sapphire (Al<sub>2</sub>O<sub>3</sub>), germanium–carbon defect pair (Ge<sub>Al</sub>–C<sub>O</sub>), charge 0, spin 1/2, about C1 symmetry, nucleus: Al with 5 O at 1.86 to 2.05 Å and 1 C at 2.03 Å, 2.03 Å from the atom with the most spin; HSE06 (remark: the isotropic part lacks core polarization); isotropic ²⁷Al hyperfine coupling a 70.1 MHz; axial ²⁷Al hyperfine coupling b (A∥ = a + 2b) 8.03 MHz
w-AlN, substitutional iridium impurity at the aluminum site (Ir<sub>Al</sub>), charge 0, spin 1, about C3v symmetry, nucleus: Al with 4 N at 1.88 to 1.91 Å, 2.96 Å from the atom with the most spin, mean of 3 alike; HSE06 (remark: the isotropic part lacks core polarization); isotropic ²⁷Al hyperfine coupling a -2.35 MHz; axial ²⁷Al hyperfine coupling b (A∥ = a + 2b) 0.61 MHz